tetragonal MgTc2Zr3 in P4/mmm, #123 was studied in r2SCAN, where its Im ε_inter at ħω = 3 eV equals 23 and its Im ε_inter at ħω = 5 eV equals 11.
rhombohedral AlAu4Mg2Sr in R-3m, #166 was studied in r2SCAN, where its perceptual lightness L* equals 84, its CIE a* equals 2, its CIELAB b* (+ yellow, − blue) equals -6 and its C* (CIELAB color) equals 6.
Within r2SCAN+rVV10, monoclinic RbS3SiTl in C2/m, #12 is found to have an elastic stiffness C46 of 1.2 GPa.
monoclinic BeBiF5 in C2/c, #15 was studied in r2SCAN shifted to the HSE06 gap, where its long-wavelength refractive index equals 1.54, its high-frequency dielectric constant equals 2.38, its index of refraction n for 589 nm light equals 1.56, its long-wavelength birefringence equals 0.070, its Δn(589 nm) equals 0.080 and its Abbe number (ν_d) equals 40.